Calculated properties

Compound & Space group & Method & Result \\
\hline
zircon-type ScPO4 & I41/amd & DFT-r2SCAN & valence-band hole effective mass within the ab plane 1.9 mₑ; m_h* along c 7.6 mₑ \\
AlTaO4 & Cmmm & DFT-r2SCAN & m*_h,b 1.6 mₑ; effective mass of holes in the a direction 1.7 mₑ; m_h* along c 1.8 mₑ \\
Ag2Zr3OF12 & R-3m & DFT-r2SCAN & valence-band hole effective mass within the ab plane 22 mₑ \\
VOF3 & P21/c & r2SCAN+rVV10 & m*_h,b 2.0 mₑ; effective mass of holes at 2° to the a-axis 13 mₑ \\